{"compound": "bare W(110)", "system": "ordered monolayer of the alcohol C8H18O (R-OH → RO* + ½ H2, R = octyl), 4.04 molecules per nm², 2 per cell", "method": "optB88-vdW on rev-vdW-DF2 geometries", "remark": "this kind of calculation missed its lab check; such changes were mostly too negative; noisy by about 0.05 eV", "change in work function on coating [eV]": -2.20}